Computed values

TiZrSr₂O₆ [Amm2, #38], at 2 GPa | GGA-PBEsol | d_max from Zr to its first coordination shell: 2.078 Å | dilatation ΔV/V: -1.357 %
TiZrHf₂O₈ [P4̄m2, #115], +2.4% biaxial strain in the (001) plane | LDA (remark: doubtful) | d_max from Zr to its first coordination shell: 2.131 Å